Simulation summary

- ScGa2 in Imma, No. 74: r²SCAN magnetization M 0.0 μB per atom
- Fe2CoRh in P4/mmm, No. 123: r²SCAN magnetization M 2.3 μB per atom
- MnGaAl2Sb3Se in R3m: HSE magnetization M 0.0 μB per atom
- HgAsF6 in R-3: r2SCAN+rVV10 magnetization M 0.0 μB per atom
- KNaCu6S4 in C2/m: r2SCAN+rVV10 magnetization M 0.0 μB per atom
- Sc3BO6 in Cmc21: r2SCAN+rVV10 magnetization M 0.0 μB per atom
- KBa2Sb2O7 in I4/mmm, No. 139: r²SCAN magnetization M 0.0 μB per atom
- Cr3TiN4 in P-6m2, No. 187: r²SCAN magnetization M 0.0 μB per atom
- TaNb2VIr4Ge4 in I-42m, No. 121: r²SCAN magnetization M 0.0 μB per atom
- Ga2SeS in P6_3mc, No. 186: r2SCAN+rVV10 magnetization M 0.0 μB per atom
- Sb4Se5S in P2_1, No. 4: r2SCAN+rVV10 magnetization M 0.0 μB per atom
- YScMg2 in R-3m: r²SCAN (remark: the magnetic order is undecided) magnetization M 0.0 μB per atom
- Cu2Ta3NbO11 in Cc: r2SCAN+U magnetization M 0.0 μB per atom
- Al2O3 in Pnnm, No. 58: r²SCAN magnetization M 0.0 μB per atom
- K2NiO3 in Cmcm, No. 63: r2SCAN+U magnetization M 0.0 μB per atom
- Ni5SiO8 in F-43m: r2SCAN+U magnetization M 0.3 μB per atom
- Cu4Ge2HI4Cl in P-3m1, No. 164: HSE06+D3 magnetization M 0.0 μB per atom
- Y2Ir3Ge5 in P4mm, No. 99: r²SCAN magnetization M 0.0 μB per atom
- Zn2AuAlSe4 in I-42m, No. 121: r²SCAN magnetization M 0.0 μB per atom
- HfTeSe in P63mc: r2SCAN+rVV10 magnetization M 0.0 μB per atom
- MoIrGa in F-43m, No. 216: r2SCAN+rVV10 magnetization M 0.0 μB per atom
- Pb3BiAuS5 in Cm, No. 8: rev-vdW-DF2 magnetization M 0.0 μB per atom
- Mo2SiSe2S4 in P2_1/m, No. 11: r2SCAN+rVV10 magnetization M 0.0 μB per atom
- Sr4Sn3O10 in I4/mmm, No. 139: r²SCAN magnetization M 0.0 μB per atom